First-principles data

Crystal, Symmetry, System, Method, Remark, Result
the aqueous equilibrium [Al(C6H4O2)(H2O)4]⁺ ⇌ [Al(C6H4O2)(OH)(H2O)3] + H⁺, -, "ligand, in any protonation state: catecholate", r²SCAN-D4/SMD//B3LYP-D4 with no outer waters and a literature proton hydration energy, the same calculation in ωB97M-V/SMD missed its lab check; the method's mean absolute error on like measurements is 4.0 log units, negative base-10 logarithm of the acid dissociation constant at 25 °C 2.8
gas-phase reaction GaCl2Br → GaCl2 + Br, -, -, ωB97M(2)//PBE0-D3(BJ), not checked against measurements, bond dissociation enthalpy at 298 K 348.2 kJ mol⁻¹
otherwise clean Si0.5Ge0.5(001)-(2×1) coherently strained to Si (−2.0% strain), -, "reaction PH* → P* + H* (decomposition of an adsorbed fragment; the group's H moves to a surface Ge atom that is bonded to its site) bridging neighbouring atoms of two dimers in one row (Si and Si), 2.36 nm² cell", r²SCAN+rVV10, not checked against measurements; one random arrangement of the alloy; the reference surface relaxed to a lower form, energy change of the reaction 0.38 eV; reaction energy to the product at the most stable site found -0.40 eV
β-Si3N4, P63/m, "Sn on Si's site, neutral, averaged over directions", PBEsol (partly with r²SCAN force constants) + T-matrix and Boltzmann transport, "the same calculation in r2SCAN missed its lab check; may not be converged in the phonon mesh; rough, as it's largely extrapolated to long waves; this method makes the pure crystal's conductivity far too high", lattice thermal conductivity at room temperature for a defect concentration of 1 × 10²¹ cm⁻³ 19.7 W/m·K
gas-phase dissociative electron attachment e⁻ + Nb(vinyl)F4 → Nb(vinyl)F3 + F⁻, -, -, ωB97M-V//ωB97X-D3(BJ), not checked against measurements, thermochemical reaction threshold ΔE(0 K) 1.93 eV
bare (111)-oriented iridium surface, -, "Cl atom (bonded to 3 Ir of the surface) of the adsorbed product of the step MoO2Cl2 → MoO2Cl* + Cl*, coverage 0.98 per nm²", r²SCAN ΔSCF on r²SCAN+rVV10 geometries, not checked against measurements; the product may have lower forms, "Cl 2p3/2 binding energy shift relative to Cl bonded to Mo in gas-phase MoO2Cl2 (work function of the adsorbate-free surface added) -2.27 eV; initial-state contribution to the chlorine 2p3/2 chemical shift from chlorine bonded to molybdenum in MoO2Cl2 vapour, corrected by adding the adsorbate-free substrate's work function 1.04 eV; Cl 2p3/2 BE shift due to final-state effects, referenced to Cl bound to Mo in MoO2Cl2 vapor (WF of the adsorbate-free surface added to the BE) -3.31 eV"
the aqueous cleavage of the Ge-Si bond of GeH2(OH)-SiH3 (a cluster model of SiGe) by water, -, "3 further explicit waters, in pure water, direct path with no adduct", B3LYP-D4/C-PCM, this method missed its lab check; ωB97M-V's barriers for Ge and SiGe are far above those from measured etch rates, increase in Gibbs energy at 25 °C across the pair of points setting the barrier in ωB97M-V 176.0 kJ mol⁻¹
interstitial H in amorphous Ga-Zn oxide (Ga:Zn = 2:1), -, 168-atom sample no. 4, HSE06 (relaxed in HSE06) + transition-state theory with r²SCAN prefactors, "a learned potential made the glass; the activation energy is too high, to judge by measurements", "common logarithm of the defect's effective diffusion coefficient in cm² s⁻¹, 100 °C, E_F = E_C, trapping at charge -1 included -19.6; common logarithm of the defect's effective diffusion coefficient in cm² s⁻¹, 200 °C, E_F = E_C, trapping at charge -1 included -15.5; common logarithm of the defect's effective diffusion coefficient in cm² s⁻¹, 300 °C, E_F = E_C, trapping at charge -1 included -12.9; common logarithm of the defect's effective diffusion coefficient in cm² s⁻¹, 400 °C, E_F = E_C, trapping at charge -1 included -11.1"
amorphous InGaZnO_x (In/Ga/Zn molar ratio 10/1/1), -, "O atom (bonded to 3 In; 2.96 Å from the defect) at an O vacancy holding one H (charge -1; as H on metal; the missing O was bonded to 3 In; nearest metals In at 2.1 Å, In at 2.2 Å, In at 2.4 Å, Ga at 2.9 Å and In at 3.5 Å)", LAK on r²SCAN geometries, "such values missed their lab check; a learned potential made the glass; it may ionize in a larger cell; metals trap two of the electrons, and in HSE06 such forms are almost never as stable as charge +1; includes a lasting rearrangement of the glass", ¹⁷O quadrupole coupling C_Q (eQV_zz/h) 5.25 MHz
reaction Ta((CH3)3CN)N* → TaN* + (CH3)3CN* on N-terminated ε-TaN(10-11), -, -, harmonic transition-state theory on rev-vdW-DF2, "this method missed its lab check on barriers; no saddle, and the path may rise further", "base-10 logarithm of the forward reaction rate constant in s⁻¹ at 200 °C -0.3; base-10 logarithm of the forward reaction rate constant in s⁻¹ at 300 °C 1.9; base-10 logarithm of the forward reaction rate constant in s⁻¹ at 400 °C 3.4; log10 of the reverse rate coefficient in s⁻¹ per surface site at 300 °C, for unit coverages of the reacting species 0.7"
gas-phase ligand exchange Mo(CH2CHCH2)Cp(CO)2 + Zn(C2H5)2 → Mo(C2H5)Cp(CO)2 + Zn(CH2CHCH2)(C2H5), -, -, ωB97M-V//ωB97X-D3(BJ), -, Eckart transmission coefficient for the highest-energy transition state at 100 °C 1; Eckart transmission coefficient for the highest-energy transition state at 200 °C 1; Eckart transmission coefficient for the highest-energy transition state at 300 °C 1; Eckart transmission coefficient for the highest-energy transition state at 400 °C 1
Si_Al at the Σ11 (113)[1-10] symmetric tilt boundary in L1_2-ordered Al3Sc, -, "substituting for Al 2.6 Å from the boundary plane, one solute atom per 1.11 nm²", DFT (r2SCAN), not checked against measurements, E_seg relative to a substitutional site in bulk Al3Sc (negative if bound) -0.19 eV
the reactant complex of the gas-phase abstraction Ru(EtCp)(dmpd) + H → Ru(cyclo[C(CHCH3)CHCHCHCH])(dmpd) + H2, -, "doublet; dmpd: 2,4-dimethylpentadienyl", PW6B95-D3(BJ)//ωB97X-D3(BJ), not checked against measurements, ΔH_298 with respect to the isolated reactants -1.2 kJ mol⁻¹
gaseous MoOF, -, 10 Pa in 100 Pa of N2, unimolecular rate theory on CCSD(T)//PBE0-D3(BJ), the same calculation in ωB97M-V missed its lab check on main-group rates, log10 of an upper bound on the total one-step unimolecular decomposition rate in s⁻¹ at 100 °C -71.5; log10 of an upper bound on the total one-step unimolecular decomposition rate in s⁻¹ at 200 °C -54.3; log10 of an upper bound on the total one-step unimolecular decomposition rate in s⁻¹ at 300 °C -43.2; log10 of an upper bound on the total one-step unimolecular decomposition rate in s⁻¹ at 400 °C -35.3
gaseous FeCpH(CO)2, -, name: dicarbonyl(cyclopentadienyl)hydridoiron, ωB97M-V without VV10//ωB97X-D3(BJ), not checked against measurements, average static electronic dipole polarizability 15.8 Å³
w-GaN:Lu with Lu at 16.7% of cation sites, -, "(0001) film at +2% biaxial strain, one quasi-random Ga40Lu8N48 cell, lowest unconstrained path found for polarization reversal in 48 formula units", r²SCAN+rVV10, -, transition-state cell volume normalized per cation site 24.88 Å³; c/a (TS) 1.555; computed electronic band gap (at the transition state) 1.90 eV
"hydroxylated monoclinic HfO2(-111), with 2.3 terminal OH and 2.3 bridging OH per nm²", -, "C atom (bonded to 3 H and C) of intact adsorbed EtSH, coverage 0.76 per nm²", r²SCAN ΔSCF on r²SCAN+rVV10 geometries, "its lab check passed, but had no case like this", BE(C 1s) relative to E_vac of the surface prior to adsorption (single-line experimental calibration) 290.18 eV
CCHCHCHCCHC/Rh(111), -, -, RPBE//rev-vdW-DF2, the same calculation in rev-vdW-DF2 missed its lab check, formation energy w.r.t. CH4(g) + H2(g) 9.29 eV
single N adatom on the Ti(0001) surface, -, -, RPBE, the same calculation in r2SCAN+rVV10 missed its lab check on barriers, lowest hopping diffusion barrier 0.614 eV
CoAl(110) slab with Al/Co termination carrying adsorbed Al(acac)(CH3)2, -, acac: acetylacetonate, rev-vdW-DF2, this method missed its lab check, "adsorbate binding energy (negative = attractive) -2.02 eV; E_f (vs. Al(s), CH4(g), H2O(g), H2(g)) 2.65 eV"
rutile-phase TiO2 containing 1 Ta in place of Ti and 1 N in place of O per 8 formula units, -, "lowest arrangement found, stress-free, space group Cm, the ideal rutile cell's axes a ≤ b", DFT (PBEsol), "not checked against measurements; the cell is polar, so this may be a frozen ferroelectric's response; undoped rutile TiO2 comes out much too soft; includes local shifts around the defects", "ionic polarisation (point-charge model, formal valences) 4.4 μC/cm2"
monoclinic P21/c HfO2 doped with 25% Ti on the cation sites, -, "stress-free, one quasi-random Hf24Ti8O64 cell", DFT (LDA), not checked against measurements, "pseudocubic short-axis length 4.971 Å; pseudocubic lattice parameter b_pc, with a_pc ≤ b_pc ≤ c_pc 5.072 Å; max(a_pc, b_pc, c_pc) 5.163 Å"
α-cristobalite SiO2(101) with 4.9 Q3 silanols (single Si-OH) per nm², -, "reaction O-H* + SiH(NMe2)3 → O-SiH(NMe2)2* + HNMe2 (first ligand exchange), 1.63 nm² cell", rev-vdW-DF2//r²SCAN+rVV10, r2SCAN+rVV10 missed its lab check on barriers, "surface reaction barrier from the adsorbed reactant, E_act 0.42 eV; ΔE‡ measured from the infinitely separated reactants -0.44 eV; reverse barrier from the adsorbed products 0.89 eV; max(E_j − E_i) over all states i and later states j of the reaction path, including the desorbed state 0.42 eV"
formation of N(CH3)2* and SiBr2* from SiBr2N(CH3)2* on (10-11)-oriented hexagonal MoSi2 with a terminating Si layer, -, -, rev-vdW-DF2, "this method missed its lab check; the saddle has no imaginary mode on a rigid slab; the barrier may be too low, as DFT didn't follow the whole path", "intrinsic activation energy of the surface step, from the adsorbed reactant 0.44 eV"